First-principles data

When a Si dangling bond (backed by two Si and one O) near the interface of SiO2 on Si(001) (1.2 Å into the Si from interface 1, total charge 0, reaction: Si-H → bare Si + H in a nearby bond) is calculated with r²SCAN (remark: one path at one site in one model; the same calculation in HSE06 missed its lab check), the forward activation energy is 2.86 eV, the ETS − EFS is 0.52 eV and the reaction energy is 2.35 eV.
We ran r2SCAN+rVV10 on a regular Si-N bond near the interface of nitrided SiO2 on 4H-SiC(11-20) (0.8 Å into the 4H-SiC from interface 1, total charge 0, reaction: Si-N + H2 → Si-H + H-N) (remark: one path at one site in one model; not checked against measurements) and found that its forward activation energy is 2.08 eV, its ETS − EFS is 0.92 eV and its reaction energy is 1.16 eV.
When an N dangling bond (backed by three Ga) near the interface of HfO2 on GaN(0001) (1.1 Å into the GaN from interface 2, the N face, (000-1), of GaN against HfO2, total charge 0, reaction: N• + H2 → N-H + H) is calculated with HISS (remark: one path at one site in one model; the released atom ends up bonded, not free; may include a change elsewhere in the stack; the start is hardly a minimum; not checked against measurements), the forward activation energy is 0.10 eV and the reaction energy is -1.45 eV.
We ran HSE06 on a Si dangling bond (backed by three Si, a model of the Pb1 centre) near the interface of interface between Si4O5N2 and Si(001) (1.0 Å into the Si from interface 2, total charge 0, reaction: Si-H → bare Si + H on a nearby anion) (remark: one path at one site in one model; this method missed its lab check) and found that its forward activation energy is 1.93 eV, its ETS − EFS is 0.05 eV and its reaction energy is 1.88 eV.